DFT results

With rev-vdW-DF2, we obtain for Si₃C₅ (Cm) a volume of 12 Å3/atom.